Calculated properties

Calculations on VGe₂(1 0 0) (space group I4/mmm) (8.1 Å slab) with r²SCAN (remark: doubtful) yield a workfunction of 4.6 eV.

Calculations on the (001) surface of Hf5TaRu6 (space group Immm) (20.3 Å film) with HSE yield a workfunction of 4.3 eV.

Calculations on the (10-10) surface of La3FeGa3Ge2 (space group P-62m) (6.2 Å film) with r2SCAN+rVV10 yield a workfunction of 3.4 eV.

Calculations on In₅Ti₂(1 0 0) (space group P4/mbm) (5.0 Å slab) with v2-sregTM yield a workfunction of 4.0 eV.

With HSE, we obtain for AlCuPt₄Co₂(0 1 0) (space group Cm) (4.1 Å slab) a workfunction of 4.6 eV.

Calculations on the (110) surface of NiAu2Zn (space group P4mm) (4.0 Å film) with r²SCAN yield a workfunction of 4.9 eV.

With r²SCAN, we obtain for PtCaSi(0 1 0) (space group Pnma) (4.3 Å slab) (remark: doubtful) a workfunction of 2.7 eV.

Calculations on Ru₅Ta₂As(1 0 0) (space group Pbam) (10.8 Å slab) with HSE yield a workfunction of 4.2 eV.